Calculations on a neutral Ir vacancy in SrIrZnGa (space group R3m) (32-atom cell) with HSE06 yield a density of states within about 0.4 eV of the Fermi level of 0.383 states/eV per atom.
Calculations on a neutral platinum monovacancy (V_Pt) (next to 1 As, 7 Cu and 4 Pt) in Pt6Cu5As (space group Immm) (supercell of 36 atoms) with BEEF-vdW yield a density of states within about 0.4 eV of the Fermi level of 0.460 states/eV per atom.
Calculations on Hf6BGe2 (space group P31m) with HSE12s yield a density of states within about 0.4 eV of the Fermi level of 0.442 states/eV per atom.
With HISS, we obtain for HfZrCN (space group I-4m2) a density of states within about 0.4 eV of the Fermi level of 0.188 states/eV per atom.